Computed values

Within r²SCAN+rVV10, single Cs atom on freestanding pristine monolayer GaSe (adsorbed state, relaxed) (remark: the spin state depends on the k-mesh) is found to have a Hirshfeld spin population of Cs, N↑ − N↓ of 0.03 μB and a total spin magnetic moment of 1 μB.